First-principles data

Calculations on Sr2CoSeO6 [Fm-3m, no. 225] with DFT (r2SCAN) yield a hole effective mass in the heaviest direction of 5.92 m₀, an energy separation between the highest and second-highest valence bands at the VBM k-point of 0.42 eV, a minimum energy separation to the next conduction band for states near the CBM of 0.86 eV and a minimum splitting between the top two valence bands near the VBM of 0.06 eV.
With DFT (r2SCAN), we obtain for Hg3As4O12 [P-31m, no. 162] a hole effective mass in the heaviest direction of 2.02 m₀, an energy separation between the highest and second-highest valence bands at the VBM k-point of 0.45 eV, a minimum energy separation to the next conduction band for states near the CBM of 2.00 eV, a minimum splitting between the top two valence bands near the VBM of 0.35 eV, an energy separation between the CBM and the opposite-spin conduction band edge of 0.00 eV and an abs(E_v↑ − E_v↓) of 0.00 eV.
With DFT (r2SCAN), we obtain for MgIn2GeO6 [R3] a hole effective mass in the heaviest direction of 4.82 m₀, a hole density-of-states effective mass of 12.70 m₀, an energy separation between the highest and second-highest valence bands at the VBM k-point of 0.25 eV and a minimum splitting between the top two valence bands near the VBM of 0.02 eV.
Calculations on Sr3PbSe4 [Pm-3m, no. 221] with r²SCAN+rVV10 yield a hole effective mass in the heaviest direction of 0.20 m₀, an energy separation between the highest and second-highest valence bands at the VBM k-point of 1.10 eV, a minimum energy separation to the next conduction band for states near the CBM of 0.00 eV, a minimum splitting between the top two valence bands near the VBM of 0.98 eV, an energy separation between the CBM and the opposite-spin conduction band edge of 0.00 eV and an abs(E_v↑ − E_v↓) of 0.00 eV.
Calculations on InBr [Cmcm] with r²SCAN+rVV10 yield a hole effective mass in the heaviest direction of 1.01 m₀, an energy separation between the highest and second-highest valence bands at the VBM k-point of 1.68 eV, a minimum energy separation to the next conduction band for states near the CBM of 1.27 eV, a minimum splitting between the top two valence bands near the VBM of 1.46 eV and a larger of the average electron and hole effective masses of 0.30 m₀.
With r²SCAN+rVV10, we obtain for VOBr [Pmmn, no. 59] a hole effective mass in the heaviest direction of 33.38 m₀, an energy separation between the highest and second-highest valence bands at the VBM k-point of 0.24 eV, a minimum energy separation to the next conduction band for states near the CBM of 0.03 eV and a minimum splitting between the top two valence bands near the VBM of 0.00 eV.
With r²SCAN+rVV10, we obtain for KMnAs [P4/nmm, no. 129] (remark: or more) a hole effective mass in the heaviest direction of 50 m₀.
Calculations on ThSe2Cl2 [C2/m, no. 12] with r²SCAN+rVV10 (remark: or more) yield a hole effective mass in the heaviest direction of 50 m₀.
With DFT (r2SCAN), we obtain for LiMnSb [P4/nmm] a hole effective mass in the heaviest direction of 1.20 m₀, an energy separation between the highest and second-highest valence bands at the VBM k-point of 0.00 eV, a minimum energy separation to the next conduction band for states near the CBM of 0.00 eV and a minimum splitting between the top two valence bands near the VBM of 0.00 eV.
Calculations on CaMnAsH [P4/nmm] with DFT (r2SCAN) yield a hole effective mass in the heaviest direction of 1.34 m₀, an energy separation between the highest and second-highest valence bands at the VBM k-point of 0.13 eV, a minimum energy separation to the next conduction band for states near the CBM of 0.00 eV and a minimum splitting between the top two valence bands near the VBM of 0.03 eV.
With r²SCAN+rVV10, we obtain for TcAlSi [P4/nmm, no. 129] (remark: or more) a hole effective mass in the heaviest direction of 50 m₀.
With r²SCAN+rVV10, we obtain for NaAgBr2 [P4/mmm] a hole effective mass in the heaviest direction of 1.08 m₀, an energy separation between the highest and second-highest valence bands at the VBM k-point of 0.09 eV, a minimum energy separation to the next conduction band for states near the CBM of 3.02 eV, a minimum splitting between the top two valence bands near the VBM of 0.00 eV, a heaviest directional mass among electrons and holes of 1.08 m₀ and a max(m*_DOS,e, m*_DOS,h) of 2.31 m₀.